{"compound": "V_N–Cl complex near the SiO2/GaN(1-100) interface", "system": "0.5 Å deep in GaN, measured from interface 1", "method": "HISS", "remark": "one site in one model; a metastable level in HSE06; includes a wider rearrangement of the stack; its depth differs with its charge; the same calculation in HSE06 missed its lab check", "trap energy E_T − E_V for the +2/+1 transition, with respect to the GaN valence band [eV]": 3.86, "trap energy E_T − E_V for the +1/0 transition, with respect to the GaN valence band [eV]": 1.78}
{"compound": "the aqueous equilibrium [Sc(C2O4)(H2O)5]⁺ ⇌ [Sc(C2O4)(OH)(H2O)4] + H⁺", "system": "ligand, in any protonation state: oxalate", "method": "r2SCAN-D4/SMD//B3LYP-D4 with no outer waters and a literature proton hydration energy", "remark": "the same calculation in ωB97M-V/SMD missed its lab check; the method's mean absolute error on like measurements is 4.0 log units", "pK_a at 25 °C": 3.4}
{"compound": "wurtzite GaN", "space_group": "P63mc", "system": "substitutional In on the Ga site complexed with an interstitial F atom, most stable configuration of each charge state", "method": "r2SCAN meta-GGA", "remark": "not checked against measurements", "algebraically smallest eigenvalue of P_ij, the elastic dipole tensor, in the -1 charge state with E_F at the valence-band edge (positive if the crystal expands) [eV]": 17.3, "elastic dipole tensor, middle principal component, q = -1, E_F at VBM, positive if the defect expands the lattice [eV]": 18.6, "largest eigenvalue of the defect force-dipole tensor at charge -1, with the Fermi level at the valence band edge (positive when the defect expands the lattice) [eV]": 19.7}
{"compound": "the aqueous cleavage of the Si-N bond of Si(OSiH3)3-NHSiH3 (a cluster model of silicon oxynitride) by HF with HCl", "system": "3 further explicit waters, etchant at 1 mol/L, its parts already together, associative path", "method": "ωB97M-V/SMD//B3LYP-D4", "remark": "this method missed its lab check; ωB97M-V's Si-N barriers are far below those from measured etch rates", "free energy of activation ΔG_act (25 °C, max. rise from reactants or any prior minimum) [kJ mol⁻¹]": 33.9, "per-bond log10 TST rate (rate in s⁻¹) for 1 M preassociated etchant at T = 25 °C": 6.8}
{"compound": "the reaction Ti(CH3)Cl3* + H* → Ti(CH3)Cl2* + HCl* on Al-terminated Al3Ti(110)", "method": "harmonic transition-state theory on optB88-vdW//rev-vdW-DF2", "remark": "the same calculation in rev-vdW-DF2 missed its lab check on barriers; DFT didn't follow the whole path", "log10 of the forward rate constant in s⁻¹ at 200 °C, per site at unit coverages": -6.5, "log10 of the forward rate constant in s⁻¹ at 300 °C, per site at unit coverages": -2.9, "log10 of the forward rate constant in s⁻¹ at 400 °C, per site at unit coverages": -0.3, "log₁₀(k_−1/s⁻¹), reverse step, per site with θ = 1 for each reacting adsorbate, T = 300 °C": 10.0}
{"compound": "ligand redistribution Pt(CH2CHCH2)2(g) + SiCl(CH3)3(g) → Pt(CH2CHCH2)Cl(g) + Si(CH2CHCH2)(CH3)3(g)", "method": "CCSD(T)//ωB97X-D3(BJ)", "remark": "not checked against measurements", "ΔH of reaction at 298 K [kJ mol⁻¹]": 89.0}
{"compound": "product complex of the gas-phase protolysis Sc(Me-amd)3 + CH3OH → Sc(Me-amd)2(CH3O) + HMe-amd", "system": "singlet; HMe-amd: N,N'-dimethylacetamidine, Me-amd: N,N'-dimethylacetamidinate", "method": "ωB97M-V//ωB97X-D3(BJ)", "remark": "not checked against measurements", "enthalpy change from the free reactants at 298 K [kJ mol⁻¹]": -90.0}
{"compound": "bare wurtzite ZnO(10-10)", "system": "surface Zn atom (bonded to 3 O, and to O of the adsorbate; level with the adsorbate-free surface's top heavy atom) beside the adsorbed product of the step MeOH → OMe* + H* (MeOH dissociates at a bond to H), coverage 0.75 per nm²", "method": "r2SCAN on r2SCAN+rVV10 geometries", "remark": "the product may have lower forms", "Zn Bader charge (ground state) [e]": 1.30, "Bader charge on Zn in the core-hole state, including the charge of the hole [e]": 1.87}